Calculated properties

r²SCAN+rVV10 predicts that an unsupported 6-cation-layer ZrO2 (100) slab cleaved from the centrosymmetric orthorhombic Pbcn phase (hkl for a 5.0 × 5.6 × 5.2 Å cell, ε_biax = +1.5%, bare) (remark: not checked against measurements; the Pbcn crystal isn't quite a minimum; the k-mesh can miss a band edge) has an electron affinity from the bulk CBM, averaged over both surfaces of 2.79 eV.
one-shot HSE06 on r²SCAN+rVV10 orbitals and geometries gives a Pca2_1 Hf0.5Zr0.5O2 (110) slab in vacuum (8 cation layers) (c-axis polarization, plane-by-plane Hf/Zr alternation, top and bottom each with 1 NH in place of O per 37 Å² cell) (remark: not checked against measurements; sensitive to the arrangement of H; the k-mesh can miss a band edge) an electron affinity from the bulk CBM, averaged over both surfaces of 0.96 eV.
one-shot HSE06 on r²SCAN+rVV10 orbitals and geometries predicts that a Pca2_1 HfO2 (100) slab in vacuum (4 cation layers) (polar axis ∥ c, double-sided H2O adsorption at 2 per 25 Å² per face) (remark: not checked against measurements; sensitive to the arrangement of H; the k-mesh can miss a band edge) has an electron affinity from the bulk CBM, averaged over both surfaces of 0.38 eV.
one-shot HSE06 on r²SCAN+rVV10 orbitals and geometries predicts that a free-standing (100) film of 6 cation layers cut from rutile (P42/mnm) TiO2 (2×2 cell, with 3 × (O replaced by 2 F) on each face per 54 Å² cell) (remark: not checked against measurements; one-shot gaps come out too wide in this compound; the k-mesh can miss a band edge) has an electron affinity from the bulk CBM, averaged over both surfaces of 5.33 eV.